Calculated properties

At the PBE+D3(BJ) level, trigonal WNbS3Te (P3m1, no. 156) ((0001) plane strained biaxially by +2.4%, remaining dimensions unchanged) shows an average distance from each atom to its closest neighbor of 2.498 Å, a shortest bond length from W to its first coordination sphere of 2.444 Å and a longest W–neighbour distance in the first coordination sphere of 2.445 Å. At the PBE+D3(BJ) level, trigonal MoVS2Se2 (P3m1, no. 156) ((0001) plane strained biaxially by +2.4%, remaining dimensions unchanged) shows an average distance from each atom to its closest neighbor of 2.434 Å, a shortest bond length from Mo to its first coordination sphere of 2.420 Å and a longest Mo–neighbour distance in the first coordination sphere of 2.541 Å.